Simulation summary

compound & case & theory & remark & reaction enthalpy at 298 K [kJ/mol] \\
\hline
gas-phase reaction CoCl2(tmeda) + SiH4 → CoHCl(tmeda) + SiH3Cl & tmeda: tetramethylethylenediamine & ωB97M(2)//PBE0-D3(BJ) & not checked against measurements & 94.9 \\